Relaxed structures from a DFT study of these cases:
- an N vacancy with added H near the interface of Si3N4 on the polar faces of GaN
- an N vacancy near the interface of Si3N4 on the polar faces of GaN

They can include metastable forms and reference structures, such as a clean host or a free molecule. Learned potentials proposed many of the starting structures, and made any amorphous part.

A periodic cell (Ga75H21N146Si50), relaxed in r2SCAN:
292
Lattice="11.4786 0 0 -0.4415 11.4701 0 -0.2932 -0.2245 23.9293" pbc="T T T"
N 0.022 6.567 0.547
N 9.996 1.286 0.588
N 6.586 2.074 0.628
N 0.693 3.486 0.683
N 9.088 4.471 0.739
N 6.128 5.09 0.824
N 3.046 5.747 0.836
N 10.482 9.678 0.782
N 4.101 11.102 0.849
N 1.724 0.511 0.931
N 8.28 7.444 0.92
N 5.219 8.129 0.921
N 2.152 8.72 0.916
N 3.996 2.725 0.955
N 7.3 10.481 0.974
Ga 8.562 2.564 1.197
Ga 2.567 4.021 1.278
Ga 10.127 7.853 1.328
Ga 0.837 10.115 1.255
Ga 9.116 10.963 1.333
Ga 6.34 0.26 1.372
Ga 0.304 1.704 1.355
Ga 10.932 4.831 1.39
Ga 4.701 6.328 1.42
Ga 1.749 6.935 1.417
Ga 7.823 5.685 1.517
Ga 6.949 8.689 1.552
Ga 3.855 9.336 1.552
Ga 3.397 1.01 1.66
Ga 5.654 3.423 1.716
N 8.667 2.51 3.208
N 0.315 1.721 3.311
N 2.53 3.982 3.318
N 10.929 4.796 3.314
N 10.085 7.842 3.299
N 0.787 10.121 3.313
N 9.158 10.932 3.301
N 6.455 0.24 3.36
N 7.84 5.594 3.423
N 4.771 6.33 3.399
N 1.653 7.056 3.384
N 3.417 0.976 3.541
N 6.958 8.633 3.466
N 3.866 9.37 3.466
N 5.636 3.317 3.563
Ga 10.024 1.242 3.947
Ga 1.615 0.418 4.021
Ga 6.959 1.982 4.038
Ga 0.784 3.498 3.975
Ga 9.159 4.27 3.962
Ga 2.985 5.774 3.977
Ga -0.097 6.577 4.013
Ga 8.329 7.382 4.032
Ga 2.068 8.852 4.023
Ga 10.506 9.65 3.95
Ga 7.387 10.451 3.993
Ga 3.828 2.777 4.101
Ga 6.083 5.117 4.115
Ga 5.19 8.095 4.079
Ga 4.303 11.157 4.099
N 10.052 1.233 5.918
N 0.785 3.502 5.935
N 9.18 4.267 5.916
N 2.996 5.788 5.947
N 10.498 9.648 5.919
N 7.409 10.424 5.949
N 1.645 0.448 5.979
N 6.972 1.98 5.976
N 3.865 2.754 6.028
N 6.091 5.055 6.026
N -0.104 6.571 5.958
N 8.318 7.358 5.967
N 5.197 8.095 6.009
N 2.092 8.868 5.975
N 4.313 11.16 6.029
Ga 6.526 0.2 6.637
Ga 3.408 0.963 6.643
Ga 0.34 1.73 6.619
Ga 8.737 2.493 6.598
Ga 5.643 3.255 6.626
Ga 2.536 4.027 6.634
Ga 10.95 4.776 6.582
Ga 7.873 5.565 6.583
Ga 4.743 6.309 6.634
Ga 1.681 7.072 6.587
Ga 10.081 7.882 6.602
Ga 6.974 8.632 6.588
Ga 3.859 9.365 6.624
Ga 0.772 10.139 6.633
Ga 9.182 10.913 6.588
N 8.74 2.492 8.541
N 10.976 4.779 8.532
N 7.868 5.564 8.511
N 1.702 7.073 8.528
N 10.096 7.899 8.548
N 6.981 8.623 8.526
N 6.526 0.186 8.582
N 3.425 0.96 8.591
N 0.366 1.722 8.589
N 5.648 3.235 8.565
N 2.555 4.013 8.579
N 4.767 6.285 8.57
N 3.875 9.349 8.558
N 0.798 10.138 8.596
N 9.195 10.904 8.552
Ga 9.192 4.298 9.131
Ga -0.069 6.591 9.135
Ga 8.322 7.353 9.13
Ga 10.067 1.217 9.193
Ga 6.973 1.972 9.201
Ga 3.878 2.743 9.238
Ga 6.115 5.015 9.176
Ga 2.996 5.793 9.221
Ga 5.22 8.079 9.158
Ga 2.119 8.843 9.219
Ga 7.429 10.391 9.198
Ga 4.295 11.13 9.197
Ga 1.685 0.434 9.288
Ga 0.813 3.504 9.252
Ga 10.526 9.674 9.285
N 9.195 4.335 11.046
N 8.343 7.367 11.041
N 10.053 1.23 11.127
N 6.141 4.973 11.122
N -0.061 6.62 11.053
N 5.248 8.033 11.087
N 4.267 11.077 11.128
N 6.981 1.947 11.159
N 3.891 2.742 11.185
N 0.827 3.514 11.245
N 3.008 5.787 11.16
N 2.151 8.806 11.163
N 7.421 10.383 11.156
N 1.706 0.414 11.264
N 10.548 9.73 11.312
Ga 6.468 0.142 11.73
Ga 8.762 2.557 11.679
Ga 10.958 4.853 11.653
Ga 7.871 5.614 11.729
Ga 4.8 6.24 11.729
Ga 10.093 7.884 11.734
Ga 6.999 8.577 11.715
Ga 0.34 1.697 11.848
Ga 5.662 3.203 11.792
Ga 1.674 7.034 11.815
Ga 3.93 9.264 11.766
Ga 3.477 0.948 11.884
Ga 2.609 4.038 11.944
Ga 9.118 10.988 11.871
Ga 0.939 10.078 11.988
H 3.726 1.097 13.45
H 0.177 1.522 13.384
N 8.915 2.949 13.52
N 6.108 -0.018 13.562
N 10.804 5.171 13.581
N 8.098 5.768 13.643
N 5.048 6.082 13.621
N 10.022 7.794 13.628
N 7.011 8.276 13.603
N 1.426 7.084 13.738
N 4.105 8.638 13.746
N 2.99 4.258 13.81
N 9.023 -0.033 13.896
N 5.605 3.114 13.879
N 1.681 9.763 13.88
H 0.003 4.512 13.995
H 6.583 3.36 14.078
Si 9.156 4.553 14.081
H 4.287 9.579 14.128
Si 8.425 7.411 14.159
Si 5.535 7.589 14.218
Si -0.195 6.805 14.259
H 0.498 2.682 14.409
Si 4.594 4.63 14.381
H 9.348 10.945 14.42
Si 2.437 8.276 14.473
Si 5.641 1.317 14.606
Si 6.974 11.145 14.624
Si 8.843 1.696 14.662
N 0.602 3.382 15.148
Si 1.013 10.56 15.153
N 7.292 1.352 15.282
Si 2.223 3.889 15.281
N 1.629 0.772 15.394
N 10.768 10.588 15.453
N 9.228 4.284 15.744
N 10.154 1.808 15.774
N 4.701 0.452 15.923
N 3.413 2.727 15.866
N 5.729 7.638 15.928
N 8.495 7.849 15.862
Si -0.032 0.763 16.045
N -0.359 6.744 16
N 6.623 10.17 15.957
Si 10.647 3.416 16.149
N 4.747 4.818 16.116
N 2.846 7.99 16.168
Si 3.07 1.157 16.267
H 9.071 5.07 16.363
N 2.001 5.229 16.409
Si 7.068 8.582 16.474
N 1.326 9.984 16.806
Si 9.843 7.554 16.88
Si 4.408 7.911 16.927
Si 4.578 3.324 17.01
Si 5.3 10.857 16.962
Si 0.539 5.713 17.139
Si -0.349 10.164 17.11
H 6.482 2.064 17.166
Si 3.484 5.373 17.24
N 4.249 9.568 17.532
N -0.371 4.168 17.593
Si 2.52 9.139 17.587
N -0.113 0.293 17.705
N 5.726 2.363 17.784
N 2.635 1.314 17.922
H 6.842 6.053 17.867
N 10.36 8.912 17.866
N 9.439 6.41 18.074
N 4.095 6.685 18.139
N 6.818 0.111 18.238
N 3.521 3.97 18.224
N 7.103 8.778 18.179
H 2.139 0.541 18.337
N 0.656 6.712 18.565
Si 7.965 6.026 18.815
Si 7.428 10.383 18.899
H 8.69 2.11 18.988
Si 2.762 2.668 18.975
Si 10.071 3.88 19.016
N 9.698 2.196 19.07
Si 10.565 0.703 19.151
Si 5.881 1.279 19.251
Si 10.622 6.481 19.348
N 2.086 8.829 19.334
N 8.39 4.455 19.372
N 9.092 10.729 19.374
Si 10.157 9.316 19.574
Si 6.521 8.175 19.777
Si 4.316 6.298 19.876
Si 1.632 7.223 19.941
N 10.987 4.934 20.044
N 3.999 2.235 20.084
N 1.435 2.937 20.077
N 5.047 -0.087 20.175
N 5.434 4.897 20.224
N 2.593 5.817 20.296
N 7.554 6.897 20.265
N 9.98 7.771 20.26
N 6.526 2.491 20.444
N 4.928 7.929 20.354
N 6.803 9.771 20.369
N 2.18 0.301 20.505
Si 7.142 4.115 20.473
Si 1.173 4.572 20.607
N -0.023 9.913 20.606
Si 1.728 10.044 20.589
Si 0.774 1.335 20.661
Si 4.992 3.341 20.818
Si 3.783 0.751 20.903
Si 4.855 9.803 21.131
H -0.428 10.424 21.389
H 7.996 0.819 21.512
Si 8.803 7.383 21.454
N 0.74 7.261 21.581
H 0.176 8.113 21.574
N 3.062 9.847 21.779
Si 7.384 10.009 21.994
N 8.626 0.237 22.077
N 7.315 4.523 22.195
N 0.093 1.543 22.253
N 0.747 4.608 22.299
N 9.603 6.021 22.355
N 8.437 8.731 22.372
N 9.751 3.098 22.547
N 4.791 3.536 22.515
N 3.985 0.939 22.592
Si -0.116 6.115 22.649
H 5.272 6.179 22.625
N 5.764 9.98 22.58
Si 9.798 1.33 22.729
Si 0.012 3.174 22.881
Si 8.853 4.516 22.889
Si 5.799 4.852 22.983
Si 2.941 10.898 23.192
Si 4.707 2.145 23.488
N 1.262 10.932 23.569
H 10.055 9.392 23.692
H 7.948 7.396 23.833
H 4.966 8.05 23.835
H 1.921 8.48 23.825
H 6.587 10.132 23.923
